Calculated properties

* SiAs4Se8 [P-1]: HSE06 calculated E_g^dir 1.74 eV
* BGGSe (BaGa2GeSe6) [P1, #1]: the study of doping limits (r2SCAN+rVV10, against HSE06's band edges) n-type pinning energy below the CBM 1.11 eV, Fermi-level limit for hole doping, measured upward from the top of the valence band 0.79 eV
* Hg2ZnS3 (mercury zinc sulfide) [Cmc2_1, #36], (100) face: r2SCAN surface energy per unit area 0.23 J/m2
* calcite-type indium borate: r2SCAN+rVV10 DOS effective mass of electrons m_de 0.46 m_0, DOS effective mass m_d* for holes 6.31 m_0, minimum energy separation to the next conduction band for states near the CBM 3.39 eV, electron effective mass in the lightest direction 0.39 m_0, heaviest principal electron mass 0.64 m_0, absolute CBM offset between spin channels 0.00 eV
* CeIrSi (cerium iridium silicide) [P2_13, #198], (100) face: r2SCAN surface energy per unit area 1.53 J/m2
* Sr3MnTiO7 (strontium manganese titanium oxide) [Cmcm, #63], neutral vacancy on the O sublattice: r2SCAN+U net moment change per monovacancy (ΔM_vac) 2 μ_B
* P3 Sb1 Sn2 Zn2 [C2, #5], neutral vacancy on the Zn sublattice, zinc chemical potential at its upper limit: r2SCAN+rVV10 formation energy 2.23 eV
* Ti4GeC3 MAX phase: r2SCAN equilibrium crystal shape (ECS) elongation 1.33, flatness of the Wulff polyhedron 1, percentage area of the main crystallographic form in the equilibrium habit 54 %, area-averaged γ of the equilibrium crystal shape (ECS) 2.32 J/m2, formation energy E_f of 5 nm NPs -0.739 eV per atom, equilibrium crystal shape (ECS) sphericity Ψ 0.92